First-principles data

- monoclinic HfO2, Cu_{i}-Zr_{Hf} complex, lowest-energy configuration for each charge state: DD-r²SCAN (remark: the supercell may bias an open shell's anisotropy; not checked against measurements) slope of the formation energy with tensile biaxial strain in the (001) plane (charge +2, Fermi level at the valence band top) -124 meV/%, slope of the formation energy with tensile strain under uniaxial stress along [100] (charge +2, Fermi level at the valence band top) -29 meV/%